r2SCAN+rVV10, for the best-conducting or the mean polarisation predicts that 1T-TiLiS2 in P-3m1, no. 164 has a lowest plasmon energy ħω_p (highest-conductivity or averaged polarization) of 1.53 eV. a calculation of effective masses (r2SCAN on HSE06+D3's structure, without spin-orbit coupling) predicts that orthorhombic ScSeBr in Cmcm, no. 63 has a hole effective mass in the lightest direction of 0.28 mₑ, a highest hole effective mass in any crystal direction of 28.87 mₑ, a VB1–VB2 splitting at the VBM of 0.55 eV, a minimum CB to CB+1 separation ΔE_min around the CBM of 0.05 eV and a minimum splitting between the top two valence bands near the VBM of 0.20 eV. DFT-r2SCAN gives LuNiPH in P4/nmm a magnetic moment of 0.00 μB/atom. r2SCAN+rVV10 gives MgSc2Te2Br4 in C2/m a VB1–VB2 splitting at the VBM of 0.63 eV, a minimum CB to CB+1 separation ΔE_min around the CBM of 0.25 eV, a minimum splitting between the top two valence bands near the VBM of 0.49 eV, a m_h* (lightest in-plane direction) of 0.22 mₑ and a valence-band effective mass ratio of the heaviest to the lightest in-plane direction of 12.0.